An arsenic-on-oxygen substitution in baddeleyite-type HfO2 (O site in a shell of 3 Hf, mean radius 2.08 Å, charge states +3 and +2 with net moments of 0 μB and 1 μB respectively, the +3 state being metastable) was studied in r2SCAN (remark: it has rearranged away from the named sites; one charge is never the lowest (negative U)), where its mass-weighted displacement ΔQ between the charge states (+3/+2) equals 5.67 amu^½ Å and its largest displacement of an atom between the charge states (+3/+2) equals 0.48 Å.